Calculated properties

- Si2H6 adsorbed on bare α-Al2O3(0001), coverage 0.73 per nm², reacted: split into Si2H5 (on O) and H (on Al), 1 Si-H bond opened: ωB97M-V//r2SCAN+rVV10 (remark: not checked against measurements; other products may be lower) reactive adsorption energy E_ads vs. gas-phase adsorbate (more negative = stronger binding) -1.39 eV